Computed values

At the GGA-PBEsol level, tantalum impurity at the CSL Σ3 (111)[1$\bar{1}$0] symmetric tilt boundary in face-centred cubic iridium (one solute atom per 0.77 nm²) (remark: the same calculation in r2SCAN missed its lab check) shows an E$_{seg}$ at the most favorable segregation site, relative to a substitutional site in bulk Ir (negative if bound) of -0.11 eV.
At the dielectric-dependent r²SCAN hybrid on r²SCAN geometries level, Ga-site Ti at an a+c mixed threading dislocation (TMD) in hexagonal gallium nitride [P6$_3$mc, hexagonal] (Burgers vector 1/3⟨11-23⟩, line along [0001], glide plane (1-100), lowest core structure found, one defect per 10.4 Å of line) (remark: the same calculation in r2SCAN missed its lab check in Si; may not be converged with the cell's size) shows a segregation energy to the dislocation for charge state +1, sign chosen so that positive means attraction of 1.15 eV.